Simulation summary

Within r²SCAN+rVV10, Bi3GeSe6 [Cmc21, #36] is found to have a ρ of 6.88 g/cm3, a formation energy ΔEcp relative to the most competing phases of 111 meV per atom, an atomisation energy per atom of 3.08 eV/atom and a density of states at the Fermi level of 0.35 per eV per atom.

The (001) surface of CaScSb [P4/nmm] was studied in r²SCAN+rVV10, where its surface energy equals 0.59 J m-2.

The (130) facet of Sc3AuN [Imma, #74] was studied in r²SCAN, where its surface energy equals 1.72 J m-2.

Within r²SCAN+rVV10, pyrite-type MgO2 is found to have a ρ of 3.34 g/cm3, a formation energy ΔEcp relative to the most competing phases of 109 meV per atom and an atomisation energy per atom of 4.44 eV/atom. Experiment gives it a density of 3.3 g/cm³ and a cohesive energy of 303.6 kcal/mol (single crystal, atomization enthalpy at 298.15 K).

CuGeSiAs3 [Cm] was studied in HSE, where its calculated VBM–CBM gap equals 0.00 eV.

Within HSE06+D3, CdIn2Te2Se2 [C2, #5] is found to have a net magnetization of 0.00 μB/atom.

Mn5Ge [Cmmm] (double counting: fixed, kelvin: 600) was studied in r²SCAN+DMFT at 600 K with a fixed double counting, paramagnetic, where its DMFT-calculated electronic gap of the paramagnet equals 0.0 eV and its largest equal-time local moment along one axis in DMFT equals 3.43 μB.

Cu16CdFe7Sn8Se32 [I-42m, #121] was studied in r²SCAN, where its largest local moment equals 3.30 μB, its μ_0M_s equals 0.00 T and its ferromagnetic stabilization energy relative to the lowest competing magnetic order equals -20 meV per magnetic atom.

Sr6ZrO8 [Fm-3m, #225] was studied in HSE, where its calculated VBM–CBM gap equals 5.30 eV.

Within HSE, Sr8Cu15InO16 [C2/m, #12] is found to have a net magnetization of 0.00 μB/atom.

The neutral O vacancy in AlRu2O6 [P42/mnm, #136] was studied in r²SCAN with the RPA's correction, where its oxygen vacancy energy E_vac with the random-phase approximation (RPA) correction equals 3.16 eV.

Mg4TeSe2S [Pmn21, #31] was studied in r²SCAN, where its cell volume per atom equals 27.0 Å3/atom.

Within r²SCAN, HfAu2 [Immm, #71] is found to have a B0 of 170 GPa.

kukharenkoite-(La) (Ba2La(CO3)3F) was studied in r²SCAN+U ΔSCF, scaled to measurement, where its predicted lowest Ce³⁺ 4f → 5d excitation energy equals 4.62 eV.

Within optB86b-vdW, the (001) facet of HfTaSe [P4/nmm, #129] is found to have a work function of 4.10 eV.

Within r²SCAN+rVV10, Ga2SbTe3 [Immm, #71] is found to have a net magnetization of 0.00 μB/atom.

Within r²SCAN, 9R-BaRuO3 [R-3m] is found to have a Wulff shape elongation of 1.28, a degree of flatness of the equilibrium particle shape of 1, a surface area fraction of the dominant form on the equilibrium crystal shape of 50 %, a weighted surface energy γ̄ (Wulff shape) of 0.94 J m-2, a 5 nm particle formation energy of -1.937 eV/atom and a Wulff crystal sphericity of 0.91.

Within r²SCAN+rVV10, Co2VSe3 [P21/m, #11] is found to have a ρ of 5.80 g/cm3, a formation energy ΔEcp relative to the most competing phases of 80 meV per atom, an atomisation energy per atom of 4.33 eV/atom and a density of states at the Fermi level of 0.12 per eV per atom.

Within r²SCAN, Ba3SiS5 [Pnma, #62] is found to have a net magnetization of 0.00 μB/atom.

HfGe2O6 [C2/c] was studied in r²SCAN, where its enthalpy of formation equals -2.42 eV/atom.

The (010) facet of Pr2Rh5B4 [Fmmm, #69] was studied in PET-MAD, on structures that it relaxed and DFT didn't (remark: on (010), next to Pr and Rh), where its energy barrier for N2(ads) dissociation from a machine learning force field (MLFF), with structures optimised by the same model equals 0.98 eV, its MLIP transition-state energy for N2 dissociation on MLIP-relaxed structures equals -0.551 eV and its co-adsorption energy of neighbouring N2 fragments from a machine-learning interatomic potential at its own optimised geometries equals -1.81 eV.

Interstitial C in Ti3GaC [Cmcm] was studied in r²SCAN, where its C–host binding energy for a single guest atom equals -0.45 eV, its relaxation volume of one C interstitial equals 6.6 Å3 and its change in the cell's net magnetic moment due to a single carbon interstitial equals 0.00 μB.

Cd8Ge7SiP16 [I-4, #82] (spin polarisation off) was studied in r²SCANh, where its enthalpy of formation equals -0.20 eV/atom.

Within vdW-DF3-opt2, Lu(SH)S [Cmc21] is found to have a cell volume per atom of 21.4 Å3/atom.